With r²SCAN+rVV10, we obtain for C24H34N4O6 (space group P-1) an E_above_hull of 119 meV per atom, a cohesive energy of 4.72 eV/atom and a ρ of 1.42 g/cm³.

With r²SCAN, we obtain for Sr₂NBr (strontium nitride bromide) (space group R3̄m) a splitting of the top two valence bands of 0.00 eV.

Calculations on Nb4N5 (space group I4/m) with r²SCAN yield an average Bader volume of Nb of 10.4 Å3 and an average Bader volume of N of 11.9 Å3.

With r²SCAN, we obtain for intermetallic V₄MnRu (space group P4/mmm) a wavelength of the reflectance dip of 490 nm and a R_min at the reflectivity dip of 58 %.

Calculations on CsCl-type YCu with r²SCAN yield an average volume per atom of 20.8 Å³ per atom.

Calculations on CsKPtSe₂ (cesium potassium platinum selenide) (space group Imm2) with r²SCAN+rVV10 shifted to the HSE06 gap yield a calculated E_onset − Eg of 0.69 eV, a threshold energy for direct absorption of 10 per micrometer of 3.17 eV, an α at 589 nm (direct transitions only) of 0.00 per μm and a η_max of an ideal 0.5 μm thick solar cell (direct transitions only) of 6.1 %.

Calculations on KVSe₂ (potassium vanadium selenide) (space group R3̄m) with r²SCAN yield a spontaneous magnetization of 0.24 T.

With r²SCAN, we obtain for intermetallic La₂InAl (space group Imm2) an average volume per atom of 28.7 Å³ per atom.

Calculations on MgNb₂Se₄ (magnesium niobium selenide) (space group C2/m) with r²SCAN yield a ΔHf of -1.13 eV/atom.

Calculations on intermetallic MgInBi₂ (space group P4/mmm) with r²SCAN+rVV10 yield a mean energy of the filled bismuth 6p states measured from the Fermi level of -2.91 eV.

Calculations on Cs3PbBi2 (space group Ibam) with r²SCAN+rVV10 yield a maximum ρλ over the transport axes of 480 ×10⁻¹⁶ Ω m².

Calculations on intermetallic Ag₃Au₂Zn₈ (space group R3̄m) with r²SCAN yield an average Bader volume of Ag of 18.4 Å3, an average Bader volume of Au of 21.4 Å3 and an average Bader volume of Zn of 13.7 Å3.